## Sc in #166
DFT-LDA results
DOS near EF (about ±0.2 eV): 1.706 states/eV per atom
avg. Fermi velocity vF: 2.188 10⁵ m/s

## cubic perovskite BaNbO3, ε_biax = -1% in the (001) plane
AM05 results
DOS near EF (about ±0.2 eV): 0.238 states/eV per atom

## Ga2NAs in #160
r²SCAN results
DOS near EF (about ±0.2 eV): 0.122 states/eV per atom

## ZrReSi in #189
AM05 results
DOS near EF (about ±0.2 eV): 0.266 states/eV per atom